Calculated properties

Crystal	Space group	Theory	Remark	K/G	Speed of sound (longitudinal) [km s⁻¹]	Transverse sound velocity [km s⁻¹]	Debye-averaged speed of sound [km s⁻¹]	Characteristic Debye temperature Θ [K]	Glass limit of κ$_{lat}$ [W/mK]
hexagonal ScIrIn	P$\bar{6}$2m, #189	r2SCAN meta-GGA	metallic, and in good metals electrons carry most of the heat	2.85	4.34	2.12	2.39	268	0.68
tetragonal Sr$_5$Co$_2$N$_4$	P4/ncc, #130	r2SCAN meta-GGA	-	2.05	4.68	2.54	2.84	306	0.71
rhombohedral Co$_3$S$_8$	R$\bar{3}$, #148	r2SCAN meta-GGA	metallic, and in good metals electrons carry most of the heat	1.51	6.59	3.91	4.33	523	1.3
TbRuGe	Pnma	r2SCAN meta-GGA	metallic, and in good metals electrons carry most of the heat	2.55	4.51	2.29	2.57	288	0.72
orthorhombic Hf$_5$Ru$_6$In	Immm, #71	r2SCAN meta-GGA	metallic, and in good metals electrons carry most of the heat	1.97	5.11	2.81	3.13	365	0.91
tetragonal EuZnAsF	P4/nmm, #129	r2SCAN meta-GGA	-	1.79	3.94	2.23	2.48	279	0.67
tetragonal Cu$_2$ZnNiTe$_4$	I$\bar{4}$2m, #121	r2SCAN+rVV10	metallic, and in good metals electrons carry most of the heat	5.39	3.38	1.30	1.48	151	0.39
monoclinic Sr$_3$Cu$_2$Au$_4$	C2/m, #12	r2SCAN meta-GGA	metallic, and in good metals electrons carry most of the heat	2.59	3.13	1.58	1.77	182	0.42
hexagonal Sc$_5$TiAl$_3$	P6$_3$/mcm, #193	r2SCAN meta-GGA	metallic, and in good metals electrons carry most of the heat	1.48	6.78	4.04	4.47	486	1.1
orthorhombic Sc$_3$HfZr$_2$	Pmmn, #59	r2SCAN meta-GGA	metallic, and in good metals electrons carry most of the heat	2.40	4.33	2.24	2.51	259	0.59
orthorhombic La$_3$In$_3$Al$_2$	Cmcm, #63	r2SCAN meta-GGA	metallic, and in good metals electrons carry most of the heat	1.63	4.20	2.44	2.71	266	0.55
monoclinic InGeO$_3$	C2/c, #15	r2SCAN meta-GGA	-	2.69	5.09	2.54	2.85	354	0.98